{"formula": "Si(100)-(2×1), with one H on each dimer atom", "case": "etch step (*Ge)2(*GeH)SiH + HCl(g) → (*Ge)(*GeH)SiHCl + *GeH (HCl breaking the Si-Ge back bond; Ge in place of three of the site's Si neighbours), 1.18 nm² cell", "xc": "rev-vdW-DF2//r2SCAN+rVV10", "remark": "r2SCAN+rVV10 missed its lab check on barriers; a lower path may exist; other bonds change too", "activation energy from the adsorbed state [eV]": 1.21, "TS energy relative to separated reactants [eV]": 1.05, "overall barrier (largest rise from any state to a later one) [eV]": 1.21}
{"formula": "model SiOCH: methylated a-SiO2, 2.8 Si-CH3 nm⁻², 1.4 OH nm⁻²", "case": "reaction O-H* + HfCpCl3 → O-Hf(C5H5)Cl2* + HCl (HfCpCl3 = trichloro(cyclopentadienyl)hafnium), cell footprint 1.45 nm²", "xc": "HSE06-D3(BJ)//r2SCAN+rVV10", "remark": "r2SCAN+rVV10 missed its lab check on barriers; one patch of a glass that a learned potential made; the slab may have a lower form", "activation barrier from the adsorbed state [eV]": 0.49, "TS energy relative to separated reactants [eV]": -0.41}